Computed values

formula, space group, method, total magnetic moment per atom [μ_B/atom]
tetragonal TmAgSe2, P-421m, r2SCAN, 0.5